amorphous Hf82Al18 oxide was studied in r2SCAN+rVV10 (remark: a learned potential made the glass; this method failed its lab check; its conductivities tend to be low), where its Allen-Feldman thermal conductivity (600 K) equals 1.04 W/(m K).
Within r2SCAN+rVV10, a-SiO2-ZnO (molar ratio 72:28) (remark: a learned potential made the glass; this method failed its lab check; its conductivities tend to be low) is found to have a Allen-Feldman thermal conductivity (100 K) of 0.405 W/(m K), a Allen-Feldman thermal conductivity (150 K) of 0.543 W/(m K), a Allen-Feldman thermal conductivity (200 K) of 0.638 W/(m K), a Allen-Feldman thermal conductivity (250 K) of 0.706 W/(m K), a Allen-Feldman thermal conductivity (400 K) of 0.828 W/(m K) and a Allen-Feldman thermal conductivity (500 K) of 0.873 W/(m K).
a-HfO2-ZrO2-Ta2O5-Al2O3 (molar ratio 59.1:27.3:8.5:5.1) was studied in r2SCAN+rVV10 (remark: a learned potential made the glass; this method failed its lab check; its conductivities tend to be low), where its Allen-Feldman thermal conductivity (100 K) equals 0.411 W/(m K), its Allen-Feldman thermal conductivity (150 K) equals 0.578 W/(m K), its Allen-Feldman thermal conductivity (200 K) equals 0.704 W/(m K), its Allen-Feldman thermal conductivity (250 K) equals 0.796 W/(m K), its Allen-Feldman thermal conductivity (400 K) equals 0.946 W/(m K) and its Allen-Feldman thermal conductivity (500 K) equals 0.993 W/(m K).
amorphous MgO-doped SiO2 (18 mol% MgO) was studied in r2SCAN+rVV10 (remark: a learned potential made the glass; this method failed its lab check; its conductivities tend to be low), where its Allen-Feldman thermal conductivity (600 K) equals 1.15 W/(m K).
a-Si0.16C0.63N0.07H0.14 (mass density 2.438 g cm⁻³) was studied in r2SCAN+rVV10 (remark: a learned potential made the glass; this method failed its lab check; its conductivities tend to be low), where its Allen-Feldman thermal conductivity (600 K) equals 1.71 W/(m K).
a-HfO2-ZrO2-Y2O3 (molar ratio 47.8:43.5:8.7) was studied in r2SCAN+rVV10 (remark: a learned potential made the glass; this method failed its lab check; its conductivities tend to be low), where its Allen-Feldman thermal conductivity (100 K) equals 0.438 W/(m K), its Allen-Feldman thermal conductivity (150 K) equals 0.618 W/(m K), its Allen-Feldman thermal conductivity (200 K) equals 0.750 W/(m K), its Allen-Feldman thermal conductivity (250 K) equals 0.842 W/(m K), its Allen-Feldman thermal conductivity (400 K) equals 0.987 W/(m K) and its Allen-Feldman thermal conductivity (500 K) equals 1.03 W/(m K).
Within r2SCAN+rVV10, amorphous Hf<sub>0.77</sub>Si<sub>0.23</sub>O<sub>1.24</sub>N<sub>0.507</sub> (remark: a learned potential made the glass; this method failed its lab check; its conductivities tend to be low) is found to have a Allen-Feldman thermal conductivity (100 K) of 0.356 W/(m K), a Allen-Feldman thermal conductivity (150 K) of 0.487 W/(m K), a Allen-Feldman thermal conductivity (200 K) of 0.591 W/(m K), a Allen-Feldman thermal conductivity (250 K) of 0.668 W/(m K), a Allen-Feldman thermal conductivity (400 K) of 0.801 W/(m K) and a Allen-Feldman thermal conductivity (500 K) of 0.844 W/(m K).
a-Ga2O3-SiO2-In2O3-ZnO (molar ratio 46.6:36.6:6.1:10.7) was studied in r2SCAN+rVV10 (remark: a learned potential made the glass; this method failed its lab check; its conductivities tend to be low), where its Allen-Feldman thermal conductivity (100 K) equals 0.409 W/(m K), its Allen-Feldman thermal conductivity (150 K) equals 0.533 W/(m K), its Allen-Feldman thermal conductivity (200 K) equals 0.612 W/(m K), its Allen-Feldman thermal conductivity (250 K) equals 0.665 W/(m K), its Allen-Feldman thermal conductivity (400 K) equals 0.752 W/(m K) and its Allen-Feldman thermal conductivity (500 K) equals 0.780 W/(m K).
Within r2SCAN+rVV10, a-SiO2-SrO-TiO2-Al2O3 (molar ratio 38.7:26.5:24.3:10.5) (remark: a learned potential made the glass; this method failed its lab check; its conductivities tend to be low) is found to have a Allen-Feldman thermal conductivity (100 K) of 0.406 W/(m K), a Allen-Feldman thermal conductivity (150 K) of 0.546 W/(m K), a Allen-Feldman thermal conductivity (200 K) of 0.643 W/(m K), a Allen-Feldman thermal conductivity (250 K) of 0.712 W/(m K), a Allen-Feldman thermal conductivity (400 K) of 0.831 W/(m K) and a Allen-Feldman thermal conductivity (500 K) of 0.872 W/(m K).
Within r2SCAN+rVV10, a-In2O3-GeO2-ZrO2 (molar ratio 43.9:36:20.1) (remark: a learned potential made the glass; this method failed its lab check; its conductivities tend to be low) is found to have a Allen-Feldman thermal conductivity (600 K) of 0.857 W/(m K).
a-Hf0.67Y0.33O1.29N0.36 was studied in r2SCAN+rVV10 (remark: a learned potential made the glass; this method failed its lab check; its conductivities tend to be low), where its Allen-Feldman thermal conductivity (100 K) equals 0.415 W/(m K), its Allen-Feldman thermal conductivity (150 K) equals 0.563 W/(m K), its Allen-Feldman thermal conductivity (200 K) equals 0.672 W/(m K), its Allen-Feldman thermal conductivity (250 K) equals 0.750 W/(m K), its Allen-Feldman thermal conductivity (400 K) equals 0.873 W/(m K) and its Allen-Feldman thermal conductivity (500 K) equals 0.910 W/(m K).
a-TiO2-Nb2O5-SiO2 (molar ratio 82.2:11.1:6.7) was studied in r2SCAN+rVV10 (remark: a learned potential made the glass; this method failed its lab check; its conductivities tend to be low), where its Allen-Feldman thermal conductivity (100 K) equals 0.493 W/(m K), its Allen-Feldman thermal conductivity (150 K) equals 0.715 W/(m K), its Allen-Feldman thermal conductivity (200 K) equals 0.877 W/(m K), its Allen-Feldman thermal conductivity (250 K) equals 0.993 W/(m K), its Allen-Feldman thermal conductivity (400 K) equals 1.19 W/(m K) and its Allen-Feldman thermal conductivity (500 K) equals 1.25 W/(m K).
Within r2SCAN+rVV10, amorphous Si23Sb5S62Te10 (remark: a learned potential made the glass; this method failed its lab check; its conductivities tend to be low) is found to have a Allen-Feldman thermal conductivity (600 K) of 0.176 W/(m K).
Within r2SCAN+rVV10, a-Ta2O5-Ga2O3-HfO2 (molar ratio 50.9:27.7:21.4) (remark: a learned potential made the glass; this method failed its lab check; its conductivities tend to be low) is found to have a Allen-Feldman thermal conductivity (100 K) of 0.357 W/(m K), a Allen-Feldman thermal conductivity (150 K) of 0.479 W/(m K), a Allen-Feldman thermal conductivity (200 K) of 0.568 W/(m K), a Allen-Feldman thermal conductivity (250 K) of 0.635 W/(m K), a Allen-Feldman thermal conductivity (400 K) of 0.750 W/(m K) and a Allen-Feldman thermal conductivity (500 K) of 0.788 W/(m K).
Within r2SCAN+rVV10, a-SiO2-La2O3-ZrO2-P2O5 (molar ratio 77.8:7.2:11.1:3.9) (remark: a learned potential made the glass; this method failed its lab check; its conductivities tend to be low) is found to have a Allen-Feldman thermal conductivity (600 K) of 0.812 W/(m K).
Within r2SCAN+rVV10, a-Te61Si22In17 (remark: a learned potential made the glass; this method failed its lab check; its conductivities tend to be low) is found to have a Allen-Feldman thermal conductivity (100 K) of 0.109 W/(m K), a Allen-Feldman thermal conductivity (150 K) of 0.113 W/(m K), a Allen-Feldman thermal conductivity (200 K) of 0.115 W/(m K), a Allen-Feldman thermal conductivity (250 K) of 0.116 W/(m K), a Allen-Feldman thermal conductivity (400 K) of 0.117 W/(m K) and a Allen-Feldman thermal conductivity (500 K) of 0.118 W/(m K).
Within r2SCAN+rVV10, a-SnO2-Al2O3 (molar ratio 83.7:16.3) (remark: a learned potential made the glass; this method failed its lab check; its conductivities tend to be low) is found to have a Allen-Feldman thermal conductivity (600 K) of 0.990 W/(m K).
Within r2SCAN+rVV10, a-Te44S32Ge24 (remark: a learned potential made the glass; the alloy has partly unmixed; this method failed its lab check; its conductivities tend to be low) is found to have a Allen-Feldman thermal conductivity (100 K) of 0.120 W/(m K), a Allen-Feldman thermal conductivity (150 K) of 0.127 W/(m K), a Allen-Feldman thermal conductivity (200 K) of 0.130 W/(m K), a Allen-Feldman thermal conductivity (250 K) of 0.132 W/(m K), a Allen-Feldman thermal conductivity (400 K) of 0.134 W/(m K) and a Allen-Feldman thermal conductivity (500 K) of 0.135 W/(m K).
a-Al2O3-ZnO-SiO2 (molar ratio 39.9:51.7:8.4) was studied in r2SCAN+rVV10 (remark: a learned potential made the glass; this method failed its lab check; its conductivities tend to be low), where its Allen-Feldman thermal conductivity (100 K) equals 0.444 W/(m K), its Allen-Feldman thermal conductivity (150 K) equals 0.643 W/(m K), its Allen-Feldman thermal conductivity (200 K) equals 0.791 W/(m K), its Allen-Feldman thermal conductivity (250 K) equals 0.898 W/(m K), its Allen-Feldman thermal conductivity (400 K) equals 1.08 W/(m K) and its Allen-Feldman thermal conductivity (500 K) equals 1.13 W/(m K).
Within r2SCAN+rVV10, a-La2O3-ZrO2-TiO2 (molar ratio 25:38.7:36.2) (remark: a learned potential made the glass; this method failed its lab check; its conductivities tend to be low) is found to have a Allen-Feldman thermal conductivity (600 K) of 0.982 W/(m K).
a-Hf0.79Zr0.21O1.8N0.14 was studied in r2SCAN+rVV10 (remark: a learned potential made the glass; this method failed its lab check; its conductivities tend to be low), where its Allen-Feldman thermal conductivity (100 K) equals 0.428 W/(m K), its Allen-Feldman thermal conductivity (150 K) equals 0.591 W/(m K), its Allen-Feldman thermal conductivity (200 K) equals 0.714 W/(m K), its Allen-Feldman thermal conductivity (250 K) equals 0.804 W/(m K), its Allen-Feldman thermal conductivity (400 K) equals 0.949 W/(m K) and its Allen-Feldman thermal conductivity (500 K) equals 0.993 W/(m K).
Within r2SCAN+rVV10, amorphous Ti88Al12 oxide (remark: a learned potential made the glass; this method failed its lab check; its conductivities tend to be low) is found to have a Allen-Feldman thermal conductivity (600 K) of 1.48 W/(m K).
Within r2SCAN+rVV10, a-Se42As34Ga24 (remark: a learned potential made the glass; this method failed its lab check; its conductivities tend to be low) is found to have a Allen-Feldman thermal conductivity (600 K) of 0.199 W/(m K).
a-Sn0.79Ga0.13In0.08O1.895 was studied in r2SCAN+rVV10 (remark: a learned potential made the glass; this method failed its lab check; its conductivities tend to be low), where its Allen-Feldman thermal conductivity (600 K) equals 0.976 W/(m K).
Within r2SCAN+rVV10, amorphous Sn80Ge20 oxide (remark: a learned potential made the glass; this method failed its lab check; its conductivities tend to be low) is found to have a Allen-Feldman thermal conductivity (600 K) of 0.896 W/(m K).
Within r2SCAN+rVV10, a-SiO2-Al2O3-SrO-B2O3 (molar ratio 68.6:14.2:13:4.1) (remark: a learned potential made the glass; this method failed its lab check; its conductivities tend to be low) is found to have a Allen-Feldman thermal conductivity (600 K) of 0.987 W/(m K).
Within r2SCAN+rVV10, a-Hf0.77Si0.15Zr0.08O0.96N0.69 (remark: a learned potential made the glass; this method failed its lab check; its conductivities tend to be low) is found to have a Allen-Feldman thermal conductivity (100 K) of 0.377 W/(m K), a Allen-Feldman thermal conductivity (150 K) of 0.510 W/(m K), a Allen-Feldman thermal conductivity (200 K) of 0.614 W/(m K), a Allen-Feldman thermal conductivity (250 K) of 0.693 W/(m K), a Allen-Feldman thermal conductivity (400 K) of 0.826 W/(m K) and a Allen-Feldman thermal conductivity (500 K) of 0.869 W/(m K).
Within r2SCAN+rVV10, a-In2O3-Al2O3 (40 mol% Al2O3, balance In2O3) (remark: a learned potential made the glass; this method failed its lab check; its conductivities tend to be low) is found to have a Allen-Feldman thermal conductivity (600 K) of 0.915 W/(m K).
Within r2SCAN+rVV10, amorphous Al–Mg–Ca–O–N (29.7 at.% Al, 11.2 at.% Mg, 7.8 at.% Ca, 27.2 at.% O and 24.1 at.% N) (remark: a learned potential made the glass; this method failed its lab check; its conductivities tend to be low) is found to have a Allen-Feldman thermal conductivity (100 K) of 0.537 W/(m K), a Allen-Feldman thermal conductivity (150 K) of 0.829 W/(m K), a Allen-Feldman thermal conductivity (200 K) of 1.04 W/(m K), a Allen-Feldman thermal conductivity (250 K) of 1.19 W/(m K), a Allen-Feldman thermal conductivity (400 K) of 1.43 W/(m K) and a Allen-Feldman thermal conductivity (500 K) of 1.51 W/(m K).
Within r2SCAN+rVV10, a-ZnO-In2O3-Ga2O3-SiO2 (molar ratio 79.3:11.5:3.4:5.7) (remark: a learned potential made the glass; this method failed its lab check; its conductivities tend to be low) is found to have a Allen-Feldman thermal conductivity (100 K) of 0.453 W/(m K), a Allen-Feldman thermal conductivity (150 K) of 0.572 W/(m K), a Allen-Feldman thermal conductivity (200 K) of 0.650 W/(m K), a Allen-Feldman thermal conductivity (250 K) of 0.702 W/(m K), a Allen-Feldman thermal conductivity (400 K) of 0.780 W/(m K) and a Allen-Feldman thermal conductivity (500 K) of 0.803 W/(m K).
Within r2SCAN+rVV10, amorphous C51Si31N18 at 2.903 g/cm³ (remark: a learned potential made the glass; this method failed its lab check; its conductivities tend to be low) is found to have a Allen-Feldman thermal conductivity (600 K) of 1.75 W/(m K).
Within r2SCAN+rVV10, a-Y2O3-HfO2-Al2O3 (molar ratio 29.8:47.3:22.9) (remark: a learned potential made the glass; this method failed its lab check; its conductivities tend to be low) is found to have a Allen-Feldman thermal conductivity (600 K) of 1.02 W/(m K).